DFT results

transition-state theory on optB88-vdW//r2SCAN+rVV10 (no better than guessing on published processes) predicts that the initial uptake of dichlorobis(cyclopentadienyl)hafnium with no inhibitor on clean Cu(111) vs. amorphous Ta2O5 with 4.7 OH/nm² (at 10 Pa precursor) (remark: r2SCAN+rVV10 missed its lab check on sticking probabilities; first steps on ideal surfaces, not a film's selectivity; one patch of a glass that a learned potential made; the limits are for a further step that takes 1 s or no time; the slab has a lower form; this approach missed its lab check on selectivity; uptake on Cu(111) may be too high) has a lower bound on the uptake rate on Cu(111) relative to that on Ta2O5 at 150 °C, as log10 of -9.2, a lower bound on the uptake rate on Cu(111) relative to that on Ta2O5 at 250 °C, as log10 of -10.7, a lower bound on the uptake rate on Cu(111) relative to that on Ta2O5 at 350 °C, as log10 of -9.7, an upper limit of the log10 uptake-rate ratio Cu(111)/Ta2O5 at 150 °C of -2.0, an upper limit of the log10 uptake-rate ratio Cu(111)/Ta2O5 at 250 °C of -2.6 and an upper limit of the log10 uptake-rate ratio Cu(111)/Ta2O5 at 350 °C of -2.8.